Simulation summary

* (110) Mg₅Zn surface (P4/mmm), 4.5 Å slab: GGA-PBEsol electron work function 3.60 eV
* (110) Cs₂TaBr₆ surface (Fm3̄m), 7.5 Å slab: GGA-PBEsol electron work function 3.79 eV
* ScTiIr (P-62m), (10-10) surface, 9.4 Å film: r²SCAN electron work function 3.38 eV
* (100) SrIr₂In₂ surface (P4/nmm), 4.5 Å slab: HSE electron work function 3.08 eV
* (010) Ti₇Nb₃ surface (C2/m), 9.2 Å slab: HSE electron work function 4.60 eV
* (010) TiPtGe₂ surface (Pmc2₁), 12.9 Å slab: GGA-PBEsol electron work function 4.88 eV
* LaPtAs (I41md), (110) surface, 4.5 Å film: r²SCAN+SOC electron work function 3.43 eV
* (112̄0) CaLaNi₄Ge₂ surface (P6̄m2), 6.1 Å slab: HSE electron work function 3.42 eV